Task: estimate the PBEsol result for rhombohedral Al2Cu2Pt in R3m, rhombohedral.
Answer: volumetric mass density 9.144 g/cm3, mean NN distance 2.559 Å, unit cell dimension a 2.786 Å, lattice parameter c 30.48 Å and avg. NN distance at the Pt site (12 neighbors) 2.710 Å

Q: What does PBE give for orthorhombic SnGe2O6 in C222, orthorhombic?
A: The volumetric mass density is 3.537 g/cm3, the mean NN distance is 1.773 Å, the unit cell dimension a is 5.532 Å, the cell parameter along the b axis is 9.891 Å, the lattice parameter c is 6.178 Å and the avg. NN distance at the Ge site (4 neighbors) is 1.751 Å.

Q: What does PBE give for rhombohedral ordered Sb1.5As3.5Ga2 in R3m, rhombohedral (remark: doubtful: the cells may differ in a second way, such as a distortion that only some of them made, so their differences needn't come from the stated change)?
A: The volumetric mass density is 5.472 g/cm3, the mean NN distance is 2.562 Å, the unit cell dimension a is 4.096 Å, the lattice parameter c is 73.23 Å and the avg. NN distance at the Sb site (4 neighbors) is 2.875 Å.

Task: estimate the LDA result for rhombohedral lithium bismuthate in R-3c, rhombohedral.
Answer: volumetric mass density 7.556 g/cm3, mean NN distance 1.913 Å, unit cell dimension a 5.335 Å, lattice parameter c 14.12 Å and avg. NN distance at the Bi site (6 neighbors) 2.097 Å